Simulation summary

Task: estimate the r²SCAN+rVV10 result for C8H10CoN4O6S2 [P-1, no. 2].
Answer: vibrational contribution to the free energy at 50 K 185 meV atom⁻¹, vibrational contribution to the free energy at 100 K 184 meV atom⁻¹, vibrational contribution to the free energy at 200 K 178 meV atom⁻¹, vibrational contribution to the free energy at 298 K 168 meV atom⁻¹, vibrational contribution to the free energy at 600 K 117 meV atom⁻¹ and vibrational contribution to the free energy at 1000 K 8 meV atom⁻¹

Q: What does r2SCAN give for BaCuO7Te2 [Ama2, no. 40] (at 300 K)?
A: The 3rd-order/2nd-order force ratio in percent for thermal displacements with classical statistics is 15, the four-phonon scattering as a percentage of all scattering of heat-carrying phonons is 8 and the percentage contribution of tunneling to thermal conductivity is 8.

Task: estimate the HSE06+SOC result for monoclinic arsenic triselenide.
Answer: undoped electrical conductivity over relaxation time along the best-conducting direction at 900 K 9.5e-05 ×10¹⁸ per Ω m s, undoped σ/τ along the second-best conducting axis at 900 K 6.3e-05 ×10¹⁸ per Ω m s and σ_3/τ (undoped, 900 K) 3.7e-05 ×10¹⁸ per Ω m s

Q: What does r2SCAN give for Cr2O8PbRb2 [R-3m, no. 166] (remark: has imaginary modes)?
A: The min. phonon freq. (imag. as negative) is -56 cm^-1, the max. phonon frequency is 1002 cm^-1 and the highest longitudinal-optic mode frequency at the Brillouin zone centre is 1002 cm^-1.